Calculated properties

## SmCdB5O10 (space group P21/c)
r²SCAN results
VB1–VB2 splitting: 0.00 eV

## Ru<sub>2</sub>AuAl<sub>3</sub> (space group Cmmm)
r²SCAN results
calculated band-gap energy: 0.00 eV

## PaCuSi (space group P6<sub>3</sub>/mmc)
r²SCAN results
number of electrons in occupied 6d states per Pa atom: 3.5
Pa 6d-band center vs. E<sub>F</sub> (occupied states): -2.51 eV
number of electrons in occupied 5f states per Pa atom: 1.4
Pa 5f-band center vs. E<sub>F</sub> (occupied states): -1.27 eV
number of electrons in occupied 3d states per Cu atom: 9.6
Cu 3d-band center vs. E<sub>F</sub> (occupied states): -4.01 eV

## BaZn(CO3)F2 (space group P63/m)
r2SCAN shifted to the HSE06 gap results
long-wavelength refractive index: 1.65
ε<sub>inf</sub>: 2.71
index of refraction n for 589 nm light: 1.66
birefringence in the long-wavelength limit: 0.095
optical birefringence at 589 nm: 0.099
Abbe number (ν<sub>d</sub>): 75